Calculated properties

Compound & Space group & Case & Functional & Calculated energy band gap [eV] \\
\hline
MgHf$_2$Pt$_4$Zn & R$\bar{3}$m & +1.2% uniaxial strain along [0001] & DFT-HSE06 & 0.0 \\